DFT results

formula; symmetry; system; theory; cubic anharmonic force as a percentage of the harmonic force at classical thermal displacements; percentage contribution of four-phonon processes to the scattering of heat-carrying phonons; off-diagonal contribution to lattice thermal conductivity in percent
monoclinic SrZrGeO5; C2/c, #15; at 300 kelvin; DFT (r2SCAN); 16; 15; 23
monoclinic CrTeS4; P2/m, #10; at 300 kelvin; r²SCAN+rVV10; 15; 5; 1